Simulation summary

Within HSE06, IrPtO₄ (I4₁md) is found to have a max abs(m) in Ir atomic spheres of 0.42 μB and a max abs(m) in O atomic spheres of 0.13 μB. RbTl2F8 (C2/m) was studied in HSE06, where its max abs(m) in F atomic spheres equals 0.48 μB. Na5FeCl8 (Cmmm) was studied in HSE06, where its max abs(m) in Fe atomic spheres equals 4.13 μB and its max abs(m) in Cl atomic spheres equals 0.10 μB. Within HSE06, mottramite (PbCuVO₅H) is found to have a max abs(m) in Cu atomic spheres of 0.76 μB. Within HSE06, Fe₃Sb₂O₄Br₄ (Cmce) is found to have a max abs(m) in Fe atomic spheres of 3.31 μB. ScFeRbF₆ (C2) was studied in HSE06, where its max abs(m) in Fe atomic spheres equals 3.50 μB. Within HSE06, LiMn2F6 (C2) is found to have a max abs(m) in Mn atomic spheres of 4.20 μB. Within HSE06, ZrCrCa₂O₆ (P2₁/c) is found to have a max abs(m) in Cr atomic spheres of 1.70 μB.